Calculated properties

According to r2SCAN with semicore states, the 102 O atoms in amorphous mixed oxide of indium, gallium and zinc in the atomic proportions 4:1:1 (defect-free, quenched sample 4) (remark: such values missed their lab check; a learned potential made the glass) has a mean size of the quadrupole coupling C_Q of ¹⁷O (over all) of 2.97 MHz, a mean size of the quadrupole coupling C_Q of ¹⁷O (over the 25 bonded to 3 metals) of 4.49 MHz and a mean size of the quadrupole coupling C_Q of ¹⁷O (over the 77 bonded to 4 metals) of 2.48 MHz. According to transition-state theory on ωB97M-V//r2SCAN+rVV10, the reaction nPrCOOH → C4H7O2* + H* (by O-H scission, opening one of the surface's Si-O bonds; nPrCOOH = butanoic acid) on methyl-terminated amorphous SiO2 with residual OH (2.8 Si-CH3 and 1.4 OH per nm²), a model of SiOCH (1.45 nm² cell, gas at 10 Pa) (remark: r2SCAN+rVV10 missed its lab check on sticking probabilities; one patch of a glass that a learned potential made; the product can fall back, so it assumes a further step that takes 1 s; the slab may have a lower form; with estimated vibrations) has a log10 of the net rate per site in s⁻¹, ignoring competing reactions (150 °C) of -13.6, a log10 of the net rate per site in s⁻¹, ignoring competing reactions (250 °C) of -13.8, a log10 of the net rate per site in s⁻¹, ignoring competing reactions (350 °C) of -13.9 and a log10 of the net rate per site in s⁻¹, ignoring competing reactions (450 °C) of -14.0. According to RPBE//rev-vdW-DF2, an adlayer of SiF on Si-terminated Mo3Si(110) (1.35 nm² cell) (remark: not checked against measurements; at best metastable in rev-vdW-DF2) has a mean formation energy per adsorbate (12.6 per nm², against HF(g), SiH4(g) and H2(g)) of -0.73 eV and a mean formation energy per adsorbate (13.3 per nm², against HF(g), SiH4(g) and H2(g)) of -0.65 eV. At the r2SCAN+SOC + Boltzmann transport with a constant relaxation time level, the Nb-Zn compound Nb6Zn7 (R-3m, no. 166) (r2SCAN structure) (remark: the same calculation in r2SCAN missed its lab check on Hall coefficients for a constant mean free path) shows an ordinary weak-field Hall coefficient at 295 K (negative if electron-like) (field along a) of 5.67 ×10⁻¹⁰ m³/C, an ordinary weak-field Hall coefficient at 295 K (negative if electron-like) (field along c) of -30.9 ×10⁻¹⁰ m³/C and an ordinary weak-field Hall coefficient at 295 K (negative if electron-like) (averaged over directions) of -6.52 ×10⁻¹⁰ m³/C. According to r2SCAN + a Boltzmann size-effect model, D023 zirconium trialuminide (I4/mmm, no. 139) ((100) top surface, current in that plane and perpendicular to [010], single crystal with fully diffuse surfaces, D023 structure) (remark: not checked against measurements; its bulk resistivity comes from a calculation that missed its lab check) has a square-wire resistivity at 295 K (5 nm wide) of 90.6 μΩ cm, a square-wire resistivity at 295 K (10 nm wide) of 53.7 μΩ cm and a square-wire resistivity at 295 K (20 nm wide) of 34.5 μΩ cm. According to detailed balance with unit sticking on optB88-vdW//rev-vdW-DF2, CF3CHO on Ir(211) (remark: the same calculation in rev-vdW-DF2 missed its lab check on binding energies) has a log10 of the desorption rate constant in s⁻¹ (200 °C) of -1.7, a log10 of the desorption rate constant in s⁻¹ (300 °C) of 1.7 and a log10 of the desorption rate constant in s⁻¹ (400 °C) of 4.0. According to RPBE//rev-vdW-DF2, the reaction Sc(MeCp)3* → Sc(MeCp)2* + (MeCp)* on Al/Sc-terminated Al3Sc(111) (remark: only an estimate, as no saddle converged) has an activation barrier from the adsorbed reactant of 1.33 eV and an energy of the transition state relative to the gas-phase reactant of 1.20 eV. According to PBEsol on r2SCAN geometries, the point defect Mg_Ni in nickel monoaluminide (Pm-3m, no. 221) (rich limits set by the pure elements or spontaneous vacancies, ignoring other compounds) (remark: not checked against measurements) has a solution energy (Ni-rich, Mg from bulk Mg) of 2.16 eV and a solution energy (Al-rich, Mg from bulk Mg) of 1.04 eV. According to transition-state theory on optB88-vdW//r2SCAN+rVV10, the reaction OH* + CF3COOH → O2CCF3* + H2O on amorphous HfO2 with 6.7 OH per nm² (1.19 nm² cell, gas at 10 Pa) (remark: not checked against measurements; an upper limit; one patch of a glass that a learned potential made; with estimated vibrations) has a Arrhenius activation energy of desorption of the gaseous product (250 °C) of 0.60 eV and a log10 of the rate constant of desorption of the gaseous product in s⁻¹ (250 °C) of 10.0. According to rev-vdW-DF2, the reaction Mo(CH2CHCH2)Cp(CO)2* → Mo(CH2CHCH2)Cp(CO)* + CO* on Mo(110) (remark: it probably has a faster way to split) has a Mo-C distance in the transition state (breaking bond) of 2.74 Å, a magnitude of the transition state's imaginary frequency (rigid slab) of 63 cm-1, a net Bader charge on the adsorbate in the transition state of -2.68 e and a zero-point correction to the forward barrier of -0.01 eV. According to r2SCAN ΔSCF on r2SCAN+rVV10 geometries, an N atom (in C4H14N3Ti; bonded to 2 C and Ti; accepting an H bond from N; one of 2 alike) of the adsorbed product of the step N-Ti(NMe2)3* + NH3 → N-Ti(NH2)(NMe2)2* + HNMe2 (earlier: Ti(NMe2)4 binds at N-H and loses NMe2 as HNMe2) on β-Si3N4(0001) surface with 6.0 NH2 and 6.0 NH groups per nm² (coverage 0.67 per nm²) (remark: its lab check passed, but had no case like this; the product may have lower forms) has a core-level N 1s binding energy (from the vacuum level of the adsorbate-free surface, calibrated to one measured line) of 402.03 eV, a core-level N 1s binding-energy shift (relative to the substrate's own line) of 1.61 eV, an initial-state part of the N 1s shift (relative to the substrate's own line) of 1.41 eV and a final-state (screening) part of the N 1s shift (relative to the substrate's own line) of 0.20 eV. According to RPBE//r2SCAN+rVV10, the reaction Cu* + TMEDA(g) → Cu(TMEDA)* (TMEDA = tetramethylethylenediamine) at a top Cu atom (originally bonded to 3 I) on (110) CuI surface (1.52 nm² cell) (remark: not checked against measurements; includes a rearrangement of the surface) has a reaction energy of the ligand's uptake of 0.05 eV. At the transition-state theory on r2SCAN+rVV10 level, the reaction acetone → C3H5O* + H* (by C-H scission) on clean copper (111) surface (0.88 nm² cell, gas at 10 Pa) (remark: this method missed its lab check on sticking probabilities) shows a Arrhenius activation energy of the reaction from the adsorbed state (250 °C) of 0.72 eV, a log10 of the prefactor of the reaction from the adsorbed state in s⁻¹ (250 °C) of 11.4, a log10 of the rate constant of the reaction from the adsorbed state in s⁻¹ (250 °C) of 4.5, a log10 of the reverse rate constant in s⁻¹ (250 °C) of 5.5 and a log10 of the reaction probability per collision (250 °C) of -6.2. According to ωB97M-V//ωB97X-D3(BJ), gaseous Hf(vinyl)(OMe)3 (name: trimethoxo(vinyl)hafnium) (remark: the ion is at best metastable) has a Hf 5d share of the extra electron's orbital in the relaxed anion of 39 %, a Hf 6s share of the extra electron's orbital in the relaxed anion of 26 %, a C 2p share of the extra electron's orbital in the relaxed anion of 6 %, a share of the extra electron's orbital in the relaxed anion that lies outside the free atoms' occupied shells of 21 % and a root-mean-square radius of the extra electron's orbital in the relaxed anion of 2.5 Å. At the ωB97M-V/SMD//B3LYP-D4 level, the aqueous cleavage of the Si-O bond of Si(OSiH3)(OH)F-OSiH3 (a cluster model of SiO2) by OH⁻ (3 further explicit waters, etchant at 1 mol/L, an alternative to the lowest path found, associative path) (remark: this method missed its lab check) shows a Gibbs energy barrier at 25 °C (largest rise from the reactants or any minimum reached first) of 62.9 kJ/mol. At the r2SCAN+rVV10 with HSE06 band edges level, the point defect Zn_As in α-arsenic triselenide (on the 4e site with 3 Se neighbours at a mean 2.42 Å, with the pure elements as reservoirs) (remark: not checked against measurements) shows a formation energy with Fermi level in mid gap of -0.37 eV and a most stable charge with Fermi level in mid gap of -1 e. At the transition-state theory on r2SCAN+rVV10 (no better than guessing on published processes) level, the initial uptake of B2H6 with no inhibitor on Si(100)-(2×1), with one Cl on each dimer atom versus amorphous SiO2 with 4.1 OH per nm² (precursor at 10 Pa) (remark: this method missed its lab check on sticking probabilities; first steps on ideal surfaces, not a film's selectivity; one patch of a glass that a learned potential made; the limits are for a further step that takes 1 s or no time; the slab has a lower form; this approach missed its lab check on selectivity) shows a lower limit of log10 of the uptake rate on Cl-terminated Si over that on SiO2 (400 °C) of -15.0, a lower limit of log10 of the uptake rate on Cl-terminated Si over that on SiO2 (500 °C) of -14.7, a lower limit of log10 of the uptake rate on Cl-terminated Si over that on SiO2 (600 °C) of -14.6, a upper limit of log10 of the uptake rate on Cl-terminated Si over that on SiO2 (400 °C) of -8.0, a upper limit of log10 of the uptake rate on Cl-terminated Si over that on SiO2 (500 °C) of -6.9 and a upper limit of log10 of the uptake rate on Cl-terminated Si over that on SiO2 (600 °C) of -6.0. According to B2GP-PLYP-D3(BJ)//ωB97X-D3(BJ), the gas-phase dissociative electron attachment e⁻ + AlMe2(CF3) → AlMe(CF3) + CH3⁻ (remark: not checked against measurements) has a thermochemical threshold energy at 0 K of 3.54 eV. According to rev-vdW-DF2, an ordered monolayer of the alcohol C12H26O (R-OH → RO* + H*, R = dodecyl, H* on a surface anion) on bare monoclinic ZrO2(-111) (4.51 molecules per nm², 2 per cell) (remark: protons moved, so the layer isn't quite the equation's product) has a number of gauche bonds in the tails of 0 per cell, a mean number of bonds to the surface of 1 per molecule and a mean bond length from the molecule's O to the surface's Zr of 2.20 Å. According to transition-state theory on HSE06-D3(BJ)//r2SCAN+rVV10, (dimethylamino)trimethylsilane adsorbed on 4H-SiC(0001), with one OH on each top Si atom (0.98 nm² cell) (remark: not checked against measurements; on the hexagonally stacked one of this polytype's two terraces) has a Arrhenius activation energy of molecular desorption (250 °C) of 0.52 eV, a log10 of the rate constant of molecular desorption in s⁻¹ (150 °C) of 11.6 and a log10 of the rate constant of molecular desorption in s⁻¹ (250 °C) of 12.8. According to RPBE on r2SCAN+rVV10 geometries, Li single atom + V_S(top) in free-standing 1T-HfS2 monolayer (remark: the same calculation in r2SCAN+rVV10 missed its lab check) has an energy relative to the free atom (at the transition state for passing through) of -0.16 eV and an energy relative to an adatom on the pristine sheet (at the transition state for passing through) of 2.44 eV. According to optB88-vdW//rev-vdW-DF2, the reaction Co(Me-amd)2(g) + Al(CH3)3(g) → CoAl(s) + 2 CH3CN(g) + 5/2 C2H4(g) + 2 HCN(g) + 9/2 H2(g) (Me-amd: N,N'-dimethylacetamidinate) (remark: this method missed its lab check, putting depositions too far uphill) has an electronic reaction energy of 5.17 eV, a reaction free energy with each gas at 1 bar (200 °C) of -1.56 eV, a reaction free energy with each gas at 1 bar (300 °C) of -2.71 eV and a reaction free energy with each gas at 1 bar (400 °C) of -3.86 eV. At the r²SCAN level, a Ga atom (bonded to 5 O; 3.96 Å from the defect) at interstitial H (charge -1; as H on metal; nearest metals Ga at 1.8 Å, Zn at 1.9 Å, In at 2.0 Å, Ga at 3.3 Å and Zn at 3.7 Å) in amorphous In-Ga-Zn oxide (In:Ga:Zn = 2:2:1) (remark: such values missed their lab check; a learned potential made the glass; usually not the lowest form at this charge) shows a quadrupole coupling C_Q of ⁷¹Ga of 15.7 MHz and a field-gradient asymmetry η of 0.76. At the a mean-field microkinetic model on RPBE//rev-vdW-DF2 (worse than guessing on published processes) level, thermal ALD of Ru on Ru(10-15) from Ru(C6H6)(chd), then H2O (doses: 10 Pa for 2 s then 100 Pa for 10 s, with 5 s purges, chd: 1,3-cyclohexadiene) (remark: this model missed its lab check; every site acts as a step edge in the model; the precursor already loosens a ligand as it lands; the model has no sink for the precursor's carbon, so any that stays limits growth; self-limited growth) shows a net Ru growth per cycle (200 °C) of 0.64 atoms/nm² and a net Ru growth per cycle (300 °C) of 7.4 atoms/nm². At the HSE06 on r2SCAN geometries level, an O atom (bonded to 3 Ga at 1.83 to 2.22 Å) in amorphous form of Ga2O3 (defect-free, quenched sample 4) (remark: such values missed their lab check; a learned potential made the glass) shows a quadrupole coupling C_Q of ¹⁷O of 5.67 MHz. According to r2SCAN on r2SCAN+rVV10 geometries, a surface Zn atom (bonded to 3 O, and to O of the adsorbate; 1.3 Å below the adsorbate-free surface's top heavy atom; Zn-O 1.96 to 1.98 Å, Zn-adsorbate O 2.06 Å) beside intact adsorbed acetic acid on hydroxylated w-ZnO(0001) with a bridging OH coverage of 5.6 nm⁻² (coverage 0.92 per nm²) (remark: the slab has an unscreened polarization field; at best metastable, as a reacted form is lower; a bond of the surface opens) has a Bader charge of Zn (ground state) of 1.30 e and a Bader charge of Zn (with the core hole, counting its charge) of 1.88 e. At the r2SCAN ΔSCF level, the (N_O–Vac_O) defect complex in IGZO (P2/m, no. 10) (Ga and Zn ordered in rows, charge +1, on the O site with 2 Ga at 1.88 to 2.15 Å and 2 Zn at 1.97 Å, atom: N with 2 Ga at 1.85 to 1.90 Å and 2 Zn at 2.00 to 2.01 Å, part of the defect) (remark: such values missed their lab check) shows a core-level N 1s binding-energy shift (relative to N on O's site at charge -1) of 1.35 eV, an initial-state part of the N 1s shift (relative to N on O's site at charge -1) of 1.45 eV and a final-state (screening) part of the N 1s shift (relative to N on O's site at charge -1) of -0.10 eV. According to r2SCAN-D4//ωB97X-D3(BJ), the vapor-phase elimination of atomic F from ScOF to give ScO (remark: not checked against measurements) has a bond dissociation energy at 0 K of 6.11 eV. According to HSE06 ΔSCF on r2SCAN geometries, an O atom (neighbours In at 2.11 Å (which has 6 O), In at 2.11 Å (6 O), In at 2.16 Å (6 O), In at 2.35 Å (6 O)) in amorphous form of In2O3 (defect-free, quenched sample 4) (remark: not checked against measurements; a learned potential made the glass) has a core-level O 1s binding-energy shift (relative to its element's mean in the defect-free film) of 0.05 eV. According to rev-vdW-DF2, SiCl3N(C(CH3)(NCH3))(CH3)* → SiCl2N(C(CH3)(NCH3))(CH3)* + Cl* on the Ru/Si-terminated (110) surface of CsCl-type RuSi (remark: not checked against measurements; an adsorbed state has a lower form, perhaps behind a barrier; a lower, chelated state may have been missed) has a reaction energy (each species adsorbed separately) of -1.33 eV. At the ωB97M-V//ωB97X-D3(BJ) level, the gas-phase dissociation GaCl2Br⁺ → GaClBr⁺ + Cl (remark: not checked against measurements) shows a dissociation energy at 0 K of 1.22 eV. At the HSE level, Sn on Se's site in γ-InSe (R3m) (on the 3a site with 3 In neighbours at a mean 2.65 Å) (remark: a charge may not be stable) shows a transition level above valence band (-1/-2) of 1.13 eV and a transition level below conduction band (-1/-2) of 0.03 eV.